First-principles data

a shorted capacitor of polar (Pca21) Hf0.5Zr0.5O2 (001) between W(110) electrodes, 8 cation planes thick, ordered alloy, at -2% biaxial strain, bcc W strained to fit the film, abrupt single-domain model, polarization counted from cubic fluorite, at the interface that the polarization points away from by r2SCAN+rVV10 (remark: not checked against measurements) -> 2D density of O(film)···W(electrode) close contacts 19.7 per nm², shortest O(film)–W(electrode) distance 2.06 Å, mean contact distance d(O_film–W_electrode) 2.17 Å, 2D density of Zr(film)···W(electrode) close contacts 14.5 per nm², shortest Zr(film)–W(electrode) distance 2.95 Å, mean contact distance d(Zr_film–W_electrode) 3.43 Å